Within r²SCAN, alpha-Co [No. 194] (+2% strain along [11̄00], no Poisson relaxation) (remark: doubtful) is found to have an average Fermi velocity of 3.574 10⁵ m/s.

Nb₃HfCN₃ [No. 221] was studied in GGA-PBEsol, where its calculated E_gap equals 0.0 eV.

Lu2Ti2O7 [C2/m] (-3% uniaxial strain along [001]) was studied in HSE, where its longest Lu bond length in the first coordination shell equals 2.247 angstrom and its avg. transverse strain ε_T equals 1.034 %.

Within DFT-LDA, CdCs₂S₂ [No. 72] is found to have a cell volume per atom of 33 Å^3/atom.

Ga₂Mg₂Se₅ [No. 164] was studied in rev-vdW-DF2, where its frequency of the lowest Γ-point optical mode (negative values denote imaginary frequencies) equals 30.74 cm-1, its directionally averaged lattice thermal conductivity κ_L at 300 K equals 4.628 W m-1 K-1, its κ_L perpendicular to c at 300 K equals 6.455 W m-1 K-1, its c-axis lattice thermal conductivity at 300 K equals 0.974 W m-1 K-1 and its mean phonon thermal conductivity κ_ph at 300 K, excluding phonon-isotope scattering equals 4.734 W m-1 K-1.

InLuOSe₂ [No. 129] (keeping the LaInOSe₂ lattice) was studied in MACE-MPA-0 (machine-learned potential) (remark: without LO-TO splitting), where its highest-frequency Γ mode without LO–TO splitting equals 396 cm-1.

Within HSE, CaTa2O6 [Imm2] is found to have a calculated E_gap of 4.0 eV. When CaTa2O6 (phase not stated) is measured, the band gap is 4.0 eV.

Within MS-B86bl, NdPt2 [Fd-3m] is found to have a net spin moment of 1.1 μB per atom. When it is measured, the saturation moment per atom is 0.703 μB.